First-principles data

Calculations on the gas-phase reaction Be(NEt2)2 → Be(NEt2) + NEt2 with PBE0-D3(BJ) yield a Be-N internuclear distance to the outgoing ligand in the undissociated reactant of 1.515 Å, a total Wiberg-Mayer bond order to the dissociating ligand of 0.52, a k_rel (relaxed force constant) of the bond undergoing dissociation of 419 N/m, an atoms-in-molecules (AIM) charge on the leaving ligand in the reactant of -0.85 e and an electronic dissociation energy to frozen fragments of 427 kJ/mol.